DFT results

Task: estimate the r2SCAN result for ScTi₂VO₆ (R3) (62% unlike-species pairs, R3 ordering).
Answer: crystallographic density Dx 4.434 g/cc, average distance from each atom to its closest neighbor 1.988 Å, cell length a 5.159 Å and lattice parameter c 28.04 Å

Task: estimate the r2SCAN result for KBaHgSb (P-43m).
Answer: crystallographic density Dx 5.675 g/cc, average distance from each atom to its closest neighbor 3.570 Å and cell length a 8.358 Å

Q: What does r2SCAN give for Ta₄InSnC₂ (P-6m2)?
A: The crystallographic density Dx is 13.07 g/cc, the average distance from each atom to its closest neighbor is 2.386 Å, the cell length a is 3.194 Å, the lattice parameter c is 14.11 Å and the mean bond length between the Ta site and its 3 nearest neighbours is 2.185 Å.

Q: What does PBEsol give for Tl₂LiCrH₆ (P-3m1)?
A: The crystallographic density Dx is 6.305 g/cc, the average distance from each atom to its closest neighbor is 1.942 Å, the cell length a is 5.377 Å, the lattice parameter c is 4.982 Å and the mean bond length between the Tl site and its 18 nearest neighbours is 3.029 Å.